First-principles data

When a free-standing (101) film of 8 cation layers cut from polar orthorhombic (Pca21) HfO2 (polar axis c, with 1 NH3 taken up on each face per 36 Å² cell) is calculated with one-shot HSE06 on r2SCAN+rVV10 orbitals and geometries (remark: not checked against measurements), the energy of the crystal that it was cut from relative to the bulk monoclinic (P21/c) phase is 71.9 meV per cation.
When a T-phase (P42/nmc) Hf₀.₅Zr₀.₅O₂ (110) film with 6 layers of metal ions and vacuum on both sides (hkl relative to a 3.6 Å × 3.6 Å × 5.2 Å cell, alternating Hf and Zr cation planes, each surface covered with 2 HCl per 26 Å² cell) is calculated with r2SCAN+rVV10 (remark: not checked against measurements), the energy of the crystal that it was cut from relative to the bulk monoclinic (P21/c) phase is 94.9 meV per cation.
We ran PBEsol on r2SCAN+rVV10 geometries on a Pca2_1 ZrO₂ (111) slab in vacuum (5 cation layers) (polar c axis, 1 O replaced with Cl (2 Cl per O) on each face of a 46 Å² surface cell) (remark: not checked against measurements) and found that its energy of the crystal that it was cut from relative to the bulk monoclinic (P21/c) phase is 52.3 meV per cation.